Computed values

At the DFT-PBEsol level, a (1 1 0)-oriented tetragonal TiWCr$_{2}$C$_{2}$ surface (P4mm) (film thickness 4.3 Å) (remark: doubtful) shows a work function of 4.4 eV. According to DFT-PBE, a (11$\bar{2}$0)-oriented hexagonal AlB$_{2}$ surface (P6/mmm) (film thickness 9.0 Å) has a work function of 4.8 eV. According to DFT-PBE, an ultrathin sheet of tetragonal SnSiTe (P4/nmm) (N = 2 layers) has a work function of 5.0 eV. At the optB86b-vdW level, a (1 0 0)-oriented monoclinic Zr$_{6}$CN$_{5}$ surface (C2/m) (film thickness 4.9 Å) shows a work function of 3.2 eV.